DFT results

With DFT (r2SCAN), we obtain for Mg3Cu4Ga2 in C2/m an unscreened Drude plasma energy of 6.10 eV, a lowest principal unscreened plasma frequency of 4.90 eV, an energy of the lowest-lying plasmon of 13.14 eV, a plasmonic figure of merit −ε′/ε″ at 633 nm of 1.4, a fraction of incident sunlight absorbed by an opaque specimen of 27 % and a daylight transmittance of a 10 nm film of 32 %.
Calculations on Y₂BiSb in #166 with r²SCAN+rVV10 yield an unscreened Drude plasma energy of 2.23 eV, an energy of the lowest-lying plasmon of 14.93 eV, a fraction of incident sunlight absorbed by an opaque specimen of 59 %, a daylight transmittance of a 10 nm film of 34 %, a width of the photon-energy range with hyperbolic dispersion of 0.00 eV and an average interband ε₂ between 800 and 2500 nm of 8.5.
Calculations on Ti₂CrPtN in #123 with DFT (r2SCAN) yield an unscreened Drude plasma energy of 3.29 eV, an energy of the lowest-lying plasmon of 11.16 eV, a fraction of incident sunlight absorbed by an opaque specimen of 47 %, a daylight transmittance of a 10 nm film of 22 % and an average interband ε₂ between 800 and 2500 nm of 26.
Calculations on Ta3VIr4 in P2/m with DFT (r2SCAN) yield an unscreened Drude plasma energy of 6.04 eV, a lowest principal unscreened plasma frequency of 4.57 eV, an energy of the lowest-lying plasmon of 14.39 eV, a fraction of incident sunlight absorbed by an opaque specimen of 39 %, a daylight transmittance of a 10 nm film of 17 % and a width of the photon-energy range with hyperbolic dispersion of 0.00 eV.
With DFT (r2SCAN), we obtain for Mg₅Rh₆Al in #71 an unscreened Drude plasma energy of 6.36 eV, a lowest principal unscreened plasma frequency of 6.31 eV, an energy of the lowest-lying plasmon of 15.71 eV, a plasmonic figure of merit −ε′/ε″ at 633 nm of 0.37, a fraction of incident sunlight absorbed by an opaque specimen of 33 % and a daylight transmittance of a 10 nm film of 35 %.
Calculations on Ca2Pt2ZnAl in Ibam with DFT (r2SCAN) yield an unscreened Drude plasma energy of 4.48 eV, a lowest principal unscreened plasma frequency of 2.22 eV, an energy of the lowest-lying plasmon of 11.76 eV, a plasmonic figure of merit −ε′/ε″ at 633 nm of 0.36, a fraction of incident sunlight absorbed by an opaque specimen of 36 % and a daylight transmittance of a 10 nm film of 31 %.
Calculations on PuGa6 in P4/nbm with DFT (r2SCAN) yield an unscreened Drude plasma energy of 3.00 eV, a lowest principal unscreened plasma frequency of 2.05 eV, an energy of the lowest-lying plasmon of 13.87 eV, a fraction of incident sunlight absorbed by an opaque specimen of 38 %, a daylight transmittance of a 10 nm film of 14 % and a width of the photon-energy range with hyperbolic dispersion of 0.00 eV.
With r²SCAN+rVV10, we obtain for NbWS₄ in #6 an unscreened Drude plasma energy of 2.17 eV, a lowest principal unscreened plasma frequency of 0.36 eV, an energy of the lowest-lying plasmon of 0.98 eV, a transparency window width above the plasmon energy of 1.20 eV, a fraction of incident sunlight absorbed by an opaque specimen of 68 % and a daylight transmittance of a 10 nm film of 60 %.